Simulation summary

MnNi2Co (space group No. 156) by GGA-PBE → density of states within about 0.2 eV of the Fermi level 1.417 states/eV per atom, mean Fermi velocity 2.452 10⁵ m/s, spin polarisation near the Fermi level -13.70 %, largest spin moment on one atom 1.138 μB
Co3Pt2 (space group No. 12) by GGA-PBEsol → density of states within about 0.2 eV of the Fermi level 0.990 states/eV per atom, spin polarisation near the Fermi level -60.64 %, largest spin moment on one atom 1.759 μB
1T-PtSe2 by PBE+D3(BJ) → density of states within about 0.2 eV of the Fermi level 0.237 states/eV per atom, mean Fermi velocity 4.591 10⁵ m/s
ordered Mg0.5Zn0.5 (space group No. 187), +1.5% (0001) biaxial strain, out-of-plane dimension fixed by GGA-PBE → density of states within about 0.2 eV of the Fermi level 0.301 states/eV per atom, mean Fermi velocity 11.12 10⁵ m/s
Ti2WCu3 (space group No. 156), external pressure of 15 GPa by r²SCAN → density of states within about 0.2 eV of the Fermi level 0.930 states/eV per atom
HfTiC2 (space group R-3m) by optB88-vdW → density of states within about 0.2 eV of the Fermi level 0.147 states/eV per atom
FeSe2 (space group No. 194) by revTPSS → density of states within about 0.2 eV of the Fermi level 0.483 states/eV per atom, spin polarisation near the Fermi level 23.59 %, largest spin moment on one atom 2.001 μB
Sn2Si2CGe3 (space group No. 160), -2% biaxial strain parallel to (0001) by GGA-PBE → density of states within about 0.2 eV of the Fermi level 0.119 states/eV per atom
Ta3Ga (space group No. 65) by r²SCAN → density of states within about 0.2 eV of the Fermi level 0.779 states/eV per atom, mean Fermi velocity 4.483 10⁵ m/s
ordered Sn0.125Si0.875 (space group No. 156) by WC → density of states within about 0.2 eV of the Fermi level 0.098 states/eV per atom
IrNi2RuSi4 (space group No. 6), external pressure of 6 GPa by GGA-PBEsol → density of states within about 0.2 eV of the Fermi level 0.323 states/eV per atom
ordered W0.8Mo0.2C (space group No. 8), -2% uniaxial strain parallel to [010] by GGA-PBEsol → density of states within about 0.2 eV of the Fermi level 0.158 states/eV per atom, energy relative to the unstrained cell 9.306 meV/atom, uniaxial stress, positive in tension -13.73 GPa
ordered Zr0.2Ti0.8N (space group No. 166) by BLYP → density of states within about 0.2 eV of the Fermi level 0.432 states/eV per atom
MnSi2 (space group I4/mmm) by r²SCAN → density of states within about 0.2 eV of the Fermi level 0.205 states/eV per atom, mean Fermi velocity 4.893 10⁵ m/s, spin polarisation near the Fermi level 83.89 %, largest spin moment on one atom 1.157 μB, energy relative to the I4/mcm structure -144.3 meV/atom
Bi2MnFeO6 (space group No. 146), +1.5% biaxial strain parallel to (0001) by GGA-PBEsol → density of states within about 0.2 eV of the Fermi level 0.405 states/eV per atom, spin polarisation near the Fermi level -94.79 %, largest spin moment on one atom 3.479 μB, energy relative to the unstrained cell 3.702 meV/atom, mean in-plane stress, positive in tension 3.714 GPa
Ru5Co (space group No. 187) by DFT-LDA → density of states within about 0.2 eV of the Fermi level 0.926 states/eV per atom, spin polarisation near the Fermi level 1.61 %, largest spin moment on one atom 0.870 μB